DFT results

[r²SCAN] MoFeAs (Pnma): d ln M/d ln V = 3.23, bulk modulus (K) = 174 GPa
[r²SCAN] Ga3La7 (P6_3mc, hexagonal): d ln M/d ln V = 1.68, bulk modulus (K) = 31.1 GPa
[r²SCAN] CoFeGa2 (P4/mmm, tetragonal): d ln M/d ln V = 1.80, bulk modulus (K) = 147 GPa
[r2SCAN+U] MnNi3O12Y4 (P-1, triclinic): d ln M/d ln V = 0.52, bulk modulus (K) = 193 GPa
[r²SCAN] CoCu2Ni3 (P-3m1, trigonal): d ln M/d ln V = 0.59, bulk modulus (K) = 194 GPa
[r²SCAN] Co5Ni (P-62m): d ln M/d ln V = 0.55, bulk modulus (K) = 227 GPa
[r²SCAN] FeMn2 (Cm, monoclinic): d ln M/d ln V = 0.85, bulk modulus (K) = 95.3 GPa
[r2SCAN+rVV10] Ba2NbS4 (I4/mmm, tetragonal): d ln M/d ln V = 0.92, bulk modulus (K) = 67.8 GPa
[r2SCAN+rVV10] Ca3P (P2_1/m, monoclinic): d ln M/d ln V = -0.47, bulk modulus (K) = 26.2 GPa
[r²SCAN] Cu3Nb2O8 (P-1, triclinic): d ln M/d ln V = 0.13, bulk modulus (K) = 97.4 GPa
[r²SCAN] Y2CrZnC (P4/mmm): d ln M/d ln V = 0.80, bulk modulus (K) = 91.0 GPa
[r²SCAN] Ni5PtZn2 (Cmmm, orthorhombic): d ln M/d ln V = 1.05, bulk modulus (K) = 196 GPa
[r²SCAN] V12Sn3Ge (Pmmm): d ln M/d ln V = 6.63, bulk modulus (K) = 137 GPa
[r²SCAN] Ba2CuO2Se2Zn (P3m1, trigonal): d ln M/d ln V = 1.36, bulk modulus (K) = 54.8 GPa
[r²SCAN] AgSc6Zr2 (P-62m, hexagonal): d ln M/d ln V = 3.60, bulk modulus (K) = 67.7 GPa
[r²SCAN] cubic Laves phase GdRu2: d ln M/d ln V = 0.54, bulk modulus (K) = 158 GPa
[r2SCAN+rVV10] La2Sb2Y (P4/mbm, tetragonal): d ln M/d ln V = 2.37, bulk modulus (K) = 60.9 GPa
[r²SCAN] Al2FeZr6 (P-62m, hexagonal): d ln M/d ln V = 4.86, bulk modulus (K) = 102 GPa
[r²SCAN] TiFeRh6 (P4/mmm): d ln M/d ln V = 0.68, bulk modulus (K) = 248 GPa
[r2SCAN+U+rVV10] Fe(SO4)2 (C2/m): d ln M/d ln V = 0.03, bulk modulus (K) = 29.1 GPa
[r²SCAN] Ba8Si (I4/mmm, tetragonal): d ln M/d ln V = 0.54, bulk modulus (K) = 7.7 GPa
[r²SCAN] Ba2Ca (I4/mmm): d ln M/d ln V = 0.05, bulk modulus (K) = 10.1 GPa
[r²SCAN] CoFeGe2Mg2 (Ibam, orthorhombic): d ln M/d ln V = 1.08, bulk modulus (K) = 81.9 GPa
[r²SCAN] Ti3Fe2Ga3 (P-62m): d ln M/d ln V = 2.80, bulk modulus (K) = 117 GPa
[r²SCAN] Al2CoNi (P4/mmm, tetragonal): d ln M/d ln V = 1.91, bulk modulus (K) = 177 GPa
[r²SCAN] Sc4FeAl3 (P4/mmm): d ln M/d ln V = 1.53, bulk modulus (K) = 79.8 GPa
[r²SCAN] Sc5CoZn4 (P4/mmm): d ln M/d ln V = 1.28, bulk modulus (K) = 84.4 GPa
[r²SCAN] AlHfMn4 (F-43m, cubic): d ln M/d ln V = 2.09, bulk modulus (K) = 81.0 GPa
[r2SCAN+U] Al3FeO8Sr2 (P2_1, monoclinic): d ln M/d ln V = 0.02, bulk modulus (K) = 75.7 GPa
[r²SCAN] CoGeY (P4/nmm, tetragonal): d ln M/d ln V = 1.26, bulk modulus (K) = 89.2 GPa
[r²SCAN] Ir2Ti3V (P-3m1, trigonal): d ln M/d ln V = 3.02, bulk modulus (K) = 208 GPa
[r²SCAN] Sc2CrC3 (Pbam): d ln M/d ln V = 4.83, bulk modulus (K) = 177 GPa